DFT results

[DFT-PBEsol] Sr4CaS5 (strontium calcium sulfide) (I4/mmm, tetragonal), neutral interstitial H, 30-atom cell, from the pure elements: formation energy = 1.77 eV
[MACE-MPA-0 (machine-learned potential)] Hf1 O8 Si1 Ti2 (P2, monoclinic), neutral O vacancy (next to 1 Si and 2 Ti), 24-atom cell, from the pure elements: formation energy = 5.17 eV
[mBEEF] BaTiN2 (P4/nmm), neutral Ti vacancy, 32-atom cell, from the pure elements (remark: doubtful: it includes the strain energy of another functional's geometry): formation energy = 10.03 eV
[DFT-PBEsol] La2YO3 (lanthanum yttrium oxide) (P-3m1, trigonal), neutral Y on the La site, 24-atom cell, from the pure elements: formation energy = 0.21 eV
[DFT-r2SCAN] TaVO5 (Pmc21), neutral Ta vacancy, 28-atom cell, from the pure elements (remark: doubtful: it includes the strain energy of another functional's geometry): formation energy = 17.31 eV
[DFT-HSE06] CaMgIn (P31m), neutral Ar interstitial, 27-atom cell, from the pure elements (remark: doubtful: it includes the strain energy of another functional's geometry): formation energy = 3.73 eV
[DFT (LDA)] HfTi2O6 (hafnium titanium oxide) (Cm, monoclinic), neutral native O interstitial, 36-atom cell, from the pure elements (remark: doubtful: it includes the strain energy of another functional's geometry): formation energy = 0.81 eV
[DFT-HSE06] BaSrAl4O8 (barium strontium aluminum oxide) (Imm2, orthorhombic), neutral O vacancy (site 1 of 3), 28-atom cell, from the pure elements (remark: doubtful: it includes the strain energy of another functional's geometry): formation energy = 6.29 eV